Calculations on MgTi2O4 (space group Fd-3m) (+2% uniaxial strain along [001]) with r²SCAN-L yield a cell volume per atom of 10.9 A^3/atom. Calculations on γ-indium monoselenide (space group No. 160) (at 1.5 GPa) with r²SCAN+D3(BJ) yield a lattice constant a of 3.982 Å, a cell parameter along the c axis of 24.61 Å, a D_calc of 5.713 g/cm3, an average nearest-neighbor distance of 2.628 Å, a shortest Se–neighbor distance in the first coordination shell of 2.628 Å and a largest Se–ligand distance in the first coordination shell of 2.629 Å. When InSe (rhombohedral, R3m) at ambient pressure is measured, a = 4 Å (X-ray diffraction) and the density is 5.59 g/cm³. With HSE12s, we obtain for Zr₂TiGa (space group No. 123) a computed band gap Eg of 0.00 eV. With DFT-PBEsol, we obtain for In₂Al₃N₅ (space group No. 166) (at 5 GPa) a cell volume per atom of 9.8 A^3/atom.